Simulation summary

* interstitial H near the interface of SiO2 on relaxed Si0.25Ge0.75(001), Si₀.₂₅Ge₀.₇₅ side of interface 1 at 8.6 Å, 1 Ge + 1 Si bonded (q = +1) and 1 Si bonded (q = -1): DFT-HSE06 (remark: one site in one model; a metastable level; this method missed its lab check) vertical CTL from q = +1 to q = 0 with respect to the Si₀.₂₅Ge₀.₇₅ VBM 0.67 eV, energy gained by relaxing the defect in charge state 0 from the geometry of charge state +1 0.07 eV, vertical CTL from q = 0 to q = +1 with respect to the Si₀.₂₅Ge₀.₇₅ VBM 0.52 eV, energy gained by relaxing the defect in charge state +1 from the geometry of charge state 0 0.08 eV, ΔQ (+1/0) 1.6 amu^½ Å